First-principles data

Crystal & Theory & Result \\
\hline
Fm-3m Al(100) on I-42d CuInTe2(001), fit 2 & r²SCAN+rVV10 & shortest interfacial contact distance 2.51 Å; interfacial dipole shift -1.06 eV \\
tetragonal Ti$_5$Te$_4$(110)/tetragonal Ba$_2$ZrO$_4$(110) & r²SCAN+rVV10 & shortest interfacial contact distance 1.96 Å; interfacial dipole shift 1.91 eV \\
cubic PtSn$_2$(111)/cubic CeO$_2$(111) & r²SCAN+rVV10 & shortest interfacial contact distance 2.16 Å; interfacial dipole shift -0.207 eV \\
1T-PtTe$_2$(0001)/rhombohedral Sb$_2$TeSe$_2$(0001) & r²SCAN+rVV10 & shortest interfacial contact distance 3.75 Å \\